Computed values

[r²SCAN+rVV10] mono-H-terminated Si(100)-(2×1) (one H bonded to each dimer atom), etch step (*Si)SiF3 + HF(g) + NH3(g) → *SiH + NH3(g) + SiF4(g) (HF breaking the last Si-Si back bond, with NH3 as the proton's relay; once the site has reacted with 2 HF), periodic surface cell, 1.18 nm² in area (remark: this method missed its lab check on barriers; a higher saddle may lie on the way): activation energy from an intermediate = 0.58 eV, transition state energy with respect to the separated reactants = -0.44 eV, reverse activation barrier relative to the adsorbed products = 1.55 eV, overall barrier including desorption (largest rise from any state to a later one) = 0.58 eV